Calculated properties

We ran Stillinger-Weber (force field) on Zn2SeTe in P3m1 (-2.4% uniaxial strain along [0001]) and found that its energy relative to the unstrained structure is 3.923 meV per atom and its uniaxial stress σ (positive in tension) is -2.032 GPa.
When Hf2P in P-62m (-3% biaxial strain in the (0001) plane) is calculated with r2SCAN, the energy relative to the unstrained structure is 30.86 meV per atom and the direction-averaged in-plane stress σip (positive for tension) is -9.733 GPa.